{"compound": "MnFeAl4", "space_group": "P4/mmm", "method": "Meep, on r2SCAN", "wire-grid polarizer extinction ratio at 248 nm [dB]": 32.9, "wire-grid polarizer transmittance at 248 nm [%]": 49}
{"compound": "double perovskite Ba2MnWO6", "space_group": "Fm-3m", "method": "Boltzmann equation in r2SCAN+U", "κ_C/(κ_P + κ_C) at room temperature (r2SCAN+U phonon BTE) [%]": 7.87, "mean relative phonon linewidth at room temperature (r2SCAN+U) [%]": 2.2}
{"compound": "Cu2In2SiS6", "space_group": "Cc", "method": "strained cells' levels (r2SCAN, without spin-orbit coupling)", "hole deformation potential Ξ_h [eV]": 1.0}
{"compound": "Ag3Cs3As2", "space_group": "R-3m, #166", "method": "PBEsol, with HSE06's band energies", "relative contribution of acoustic modes to the resistivity of holes, to the nearest 5% [%]": 5, "momentum relaxation time τ_m for holes [fs]": 4, "μ_p ∥ c (uniaxial crystal) [cm2/V·s]": 5, "hole mobility along the highest-mobility axis (full matrix elements) [cm2/V·s]": 5, "magnitude of the Seebeck coefficient at a hole concentration of 10¹⁸ cm⁻³ in that model [μV/K]": 620, "HSE06 valence-band density-of-states mass [m0]": 4.27}
{"compound": "L12 ScPt3", "space_group": "Pm-3m", "method": "r2SCAN", "shear modulus [GPa]": 97, "Young's modulus (Y) [GPa]": 254}
{"compound": "Nb2Zr3Ge3", "space_group": "P6_3/mcm, #193", "method": "r2SCAN", "Drude plasma frequency calculated with r2SCAN [eV]": 2.71, "r2SCAN resistivity of a square wire of width 8 nm at room temperature [micro-ohm cm]": 40.8, "phonon-limited resistivity at 77 K from the Ziman formula (r2SCAN) [micro-ohm cm]": 9.09, "Drude mean free time of electrons at room temperature from the r2SCAN functional [fs]": 10.8, "temperature coefficient of the phonon-limited resistivity at room temperature [% per K]": 0.366, "resistivity ratio of the least conductive to the most conductive direction at the r2SCAN level": 3.31}
{"compound": "VMnSbO6", "space_group": "Pbcn, #60", "method": "r2SCAN+U", "remark": "without LO-TO splitting", "maximum zone-center phonon frequency (no LO-TO splitting) [cm-1]": 846}
{"compound": "Nd2GeBr2", "space_group": "P-3m1, #164", "method": "r2SCAN+rVV10", "r2SCAN phonon thermal conductivity in the a direction at room temperature from Boltzmann transport theory [W/(m·K)]": 7.36, "κ_lat,b (300 K, BTE, r2SCAN) [W/(m·K)]": 7.36, "κ_L along c at room temperature (r2SCAN-BTE) [W/(m·K)]": 1.00, "mean free path above which phonons carry half of the heat at room temperature (Boltzmann transport, r²SCAN) [nm]": 38.8, "κ_L (avg., isotopically pure, 300 K, r2SCAN-BTE) [W/(m·K)]": 5.36, "four-phonon scattering rate of heat-carrying phonons normalized to their total rate at room temperature (Boltzmann equation, r2SCAN functional) [%]": 9.7}
{"compound": "FeB-type titanium monosilicide", "method": "anisotropic Eliashberg theory in r2SCAN", "superconducting transition temperature from anisotropic Eliashberg theory in r2SCAN, including any correction for spin-orbit coupling [K]": 0.0}
{"compound": "HfCaN2", "space_group": "R-3m, #166", "method": "r2SCANh", "total magnetic moment per atom [μB/atom]": 0.00}
{"compound": "Sc12Co6Al", "space_group": "Im-3", "method": "r2SCAN", "site magnetic moment (max.) [μB]": 0.83, "magnetisation μ_0M [T]": 0.03, "absolute value of the spin polarization at E_F [%]": 32, "energy change from FM to the most stable non-FM ordering [meV per magnetic atom]": 14}
{"compound": "ordered LaTe0.75S0.25", "space_group": "R-3m, #166", "method": "LDA", "shear modulus [GPa]": 30, "Young's modulus (Y) [GPa]": 79}